DFT results

Calculations on the band of the O-H stretch of hydrogen-bonded OH bonded to Si (one mode per cell) at the reacting site after the step O-H* + O-HfCl3* → (O)2HfCl2* + HCl (earlier: HfCl4 binds at O-H and loses Cl as HCl) on amorphous SiO2 with 4.1 OH/nm² (1.5 nm² cell) with DFT-PBEsol (remark: not checked against measurements; one small patch, and a learned potential made the glass; the product may have lower forms) yield an infrared intensity (per cell, field normal to the surface) of 1.6 km/mol.
Calculations on the band of the Ge-Cl stretch of Cl bonded to Ge (one mode per cell) at the reacting site before the step H* + Cl* → HCl(g) (at the two atoms of one dimer (Si-H and Ge-Cl)) on otherwise clean Si(001)-2×1 (2.4 nm² cell) with r2SCAN+rVV10 (remark: not checked against measurements; this method's intensities are noisy on Si and Ge, and weak ones by twofold or more) yield an infrared intensity (per cell, field normal to the surface) of 16 km/mol.